DFT results

Q: What does HSE06 give for Sb5Sc6Se in C2/m, No. 12 (remark: doubtful: it includes the strain energy of another functional's geometry)?
A: The formation energy per atom is -1.25 eV atom⁻¹.

Task: estimate the r2SCAN result for the (100) surface of LuCu2Si2 in I4/mmm (7.7 Å film) (remark: doubtful).
Answer: density of states within about 0.2 eV of the Fermi energy 0.419 states/eV per atom

Q: What does HSE06 give for Mo3TaTi(100) surface in Fmm2, No. 42 (9.5 Å slab) (remark: doubtful: it includes the strain energy of another functional's geometry)?
A: The surface energy σ is 3.25 J/m².

Task: estimate the PBEsol result for Co_Sn in IrSn2 in Fm-3m, No. 225 (sublattice concentration 1/16).
Answer: density of states within about 0.4 eV of the Fermi energy 0.527 states/eV per atom, spin polarisation near the Fermi level -7.59 %, net μ_spin per cell 1.749 μ_B and maximum local spin moment 1.681 μ_B

Q: What does r2SCAN+SOC give for Ir_In (6-fold site) in In3Ni2 in P-3m1, No. 164 (sublattice concentration 1/18) (remark: doubtful)?
A: The substitution energy is 1.48 eV.

Task: estimate the HSE12s result for FeMn2CoNi8 in P-31m (remark: doubtful: the cell isn't fully relaxed).
Answer: computed energy band gap 0.00 eV

Q: What does HSE06 give for AlO6Ta2(001) surface in P42/mnm, No. 136 (17.9 Å slab)?
A: The E_vac − E_CBM is 3.70 eV.

Task: estimate the r2SCAN result for Al_Zn (site 2 of 3) in ordered Mg0.5Zn0.5O in Pmm2, No. 25 (sublattice concentration 1/8).
Answer: cell length a 3.231 Å, lattice constant b 6.453 Å, c-axis length 9.079 Å, average of the 4 shortest interatomic distances from the doping site 1.795 Å and volume change per atom 0.138 %